Calculated properties

compound & space group & system & theory & result \\
\hline
orthorhombic CoReS4 & Cmmm & - & PBEsol+DMFT & largest screened d-shell local moment in the paramagnetic phase 0.156 Bohr magnetons; maximum instantaneous local moment of a d shell 1.291 Bohr magnetons; QP mass enhancement 1.078 \\
tetragonal YFe2GeP & I4mm & +2.4% uniaxial strain along [110], other dimensions held & PBEsol+DMFT & largest screened d-shell local moment in the paramagnetic phase 0.212 Bohr magnetons; maximum instantaneous local moment of a d shell 1.711 Bohr magnetons; QP mass enhancement 1.317 \\
VWMoSe6 & P3m1 & - & PBEsol+DMFT & largest screened d-shell local moment in the paramagnetic phase 0.585 Bohr magnetons; maximum instantaneous local moment of a d shell 1.865 Bohr magnetons; QP mass enhancement 1.570 \\
rhombohedral LiRuO3 & R-3m & - & PBEsol+DMFT & largest screened d-shell local moment in the paramagnetic phase 0.299 Bohr magnetons; maximum instantaneous local moment of a d shell 1.612 Bohr magnetons; QP mass enhancement 1.275 \\
orthorhombic VFeCoPd & Pmmm & - & PBEsol+DMFT & largest screened d-shell local moment in the paramagnetic phase 1.151 Bohr magnetons; maximum instantaneous local moment of a d shell 2.092 Bohr magnetons; QP mass enhancement 2.156 \\
NiGe & F-43m & - & PBEsol+DMFT & largest screened d-shell local moment in the paramagnetic phase 0.039 Bohr magnetons; maximum instantaneous local moment of a d shell 0.989 Bohr magnetons; QP mass enhancement 1.159 \\
monoclinic CrRuBr6 & C2/m & - & PBEsol+DMFT & largest screened d-shell local moment in the paramagnetic phase 3.921 Bohr magnetons; maximum instantaneous local moment of a d shell 4.031 Bohr magnetons \\
orthorhombic CrRuP & Pnma & - & PBEsol+DMFT & largest screened d-shell local moment in the paramagnetic phase 3.175 Bohr magnetons; maximum instantaneous local moment of a d shell 3.495 Bohr magnetons \\
trigonal SrCoInO6 & P-31c & - & PBEsol+DMFT & largest screened d-shell local moment in the paramagnetic phase 0.452 Bohr magnetons; maximum instantaneous local moment of a d shell 1.627 Bohr magnetons \\
trigonal ordered NaNbSe1.5Te0.5 & P3m1 & - & PBEsol+DMFT & largest screened d-shell local moment in the paramagnetic phase 0.066 Bohr magnetons; maximum instantaneous local moment of a d shell 1.728 Bohr magnetons \\
CaMnAs2 & I4/mmm & at 1.5 GPa & PBEsol+DMFT & largest screened d-shell local moment in the paramagnetic phase 4.143 Bohr magnetons; maximum instantaneous local moment of a d shell 4.248 Bohr magnetons \\
L10 FePt & P4/mmm & +3% shear strain between [110] and [001] & PBEsol+DMFT & largest screened d-shell local moment in the paramagnetic phase 2.663 Bohr magnetons; maximum instantaneous local moment of a d shell 2.867 Bohr magnetons \\
FeCo8 & I4/mmm & - & PBEsol+DMFT & largest screened d-shell local moment in the paramagnetic phase 1.952 Bohr magnetons; maximum instantaneous local moment of a d shell 2.465 Bohr magnetons \\
TiCr2AlC2 & P63/mmc & +2.25% shear strain between [11-20] and [0001] & PBEsol+DMFT & largest screened d-shell local moment in the paramagnetic phase 0.580 Bohr magnetons; maximum instantaneous local moment of a d shell 1.986 Bohr magnetons; QP mass enhancement 1.552 \\
Sc2CoAl4Ge2 & I4/mmm & - & PBEsol+DMFT & largest screened d-shell local moment in the paramagnetic phase 0.034 Bohr magnetons; maximum instantaneous local moment of a d shell 1.280 Bohr magnetons; QP mass enhancement 1.039 \\
Fe5Sn & P-3m1 & -1.5% biaxial strain in the (0001) plane & PBEsol+DMFT & largest screened d-shell local moment in the paramagnetic phase 2.242 Bohr magnetons; maximum instantaneous local moment of a d shell 2.553 Bohr magnetons \\
γ-Nb4N3 & - & +0.75% uniaxial strain along [110] & PBEsol+DMFT & largest screened d-shell local moment in the paramagnetic phase 0.067 Bohr magnetons; maximum instantaneous local moment of a d shell 1.629 Bohr magnetons; QP mass enhancement 1.099 \\
cubic ScCu7O12 & Im-3 & - & PBEsol+DMFT & largest screened d-shell local moment in the paramagnetic phase 0.157 Bohr magnetons; maximum instantaneous local moment of a d shell 0.994 Bohr magnetons; QP mass enhancement 1.357 \\
orthorhombic FeCo3Ge & Cmcm & - & PBEsol+DMFT & largest screened d-shell local moment in the paramagnetic phase 2.518 Bohr magnetons; maximum instantaneous local moment of a d shell 2.731 Bohr magnetons \\
ZrMnZn3Hg & R3m & +2.4% uniaxial strain along [0001], other dimensions held & PBEsol+DMFT & largest screened d-shell local moment in the paramagnetic phase 2.477 Bohr magnetons; maximum instantaneous local moment of a d shell 3.007 Bohr magnetons \\
tetragonal LaNiO3 & P4/mbm & - & PBEsol+DMFT & largest screened d-shell local moment in the paramagnetic phase 0.538 Bohr magnetons; maximum instantaneous local moment of a d shell 1.342 Bohr magnetons; QP mass enhancement 2.634 \\
cubic MoInF6 & Fm-3m & - & PBEsol+DMFT & largest screened d-shell local moment in the paramagnetic phase 2.884 Bohr magnetons; maximum instantaneous local moment of a d shell 2.973 Bohr magnetons \\
rhombohedral Y3Co7Au2 & R-3m & - & PBEsol+DMFT & largest screened d-shell local moment in the paramagnetic phase 0.645 Bohr magnetons; maximum instantaneous local moment of a d shell 1.565 Bohr magnetons; QP mass enhancement 2.067 \\
tetragonal LuMn2Ge2 & I4/mmm & - & PBEsol+DMFT & largest screened d-shell local moment in the paramagnetic phase 2.914 Bohr magnetons; maximum instantaneous local moment of a d shell 3.239 Bohr magnetons \\
trigonal Rh2Pt7 & P-31m & - & PBEsol+DMFT & largest screened d-shell local moment in the paramagnetic phase 0.258 Bohr magnetons; maximum instantaneous local moment of a d shell 1.306 Bohr magnetons; QP mass enhancement 1.091 \\
rhombohedral FeZnSn2O6 & R3 & - & PBEsol+DMFT & largest screened d-shell local moment in the paramagnetic phase 3.860 Bohr magnetons; maximum instantaneous local moment of a d shell 3.880 Bohr magnetons \\
RuVMo2N2 & Amm2 & - & PBEsol+DMFT & largest screened d-shell local moment in the paramagnetic phase 0.294 Bohr magnetons; maximum instantaneous local moment of a d shell 1.778 Bohr magnetons; QP mass enhancement 1.246 \\
monoclinic Co2BiAsS2 & P21 & - & PBEsol+DMFT & largest screened d-shell local moment in the paramagnetic phase 0.065 Bohr magnetons; maximum instantaneous local moment of a d shell 1.357 Bohr magnetons \\
orthorhombic MgCu2O3 & Cmmm & - & PBEsol+DMFT & largest screened d-shell local moment in the paramagnetic phase 0.748 Bohr magnetons; maximum instantaneous local moment of a d shell 0.905 Bohr magnetons \\
RuNi5 & Amm2 & +2.4% biaxial strain in the (010) plane & PBEsol+DMFT & largest screened d-shell local moment in the paramagnetic phase 0.385 Bohr magnetons; maximum instantaneous local moment of a d shell 1.575 Bohr magnetons; QP mass enhancement 2.022 \\
hexagonal Fe2BC & P-6m2 & on the lattice of Ru2BC & PBEsol+DMFT & largest screened d-shell local moment in the paramagnetic phase 0.596 Bohr magnetons; maximum instantaneous local moment of a d shell 1.893 Bohr magnetons; QP mass enhancement 1.812 \\
MnAu9Cu2 & P4/mmm & at 10 GPa & PBEsol+DMFT & largest screened d-shell local moment in the paramagnetic phase 3.972 Bohr magnetons; maximum instantaneous local moment of a d shell 4.049 Bohr magnetons \\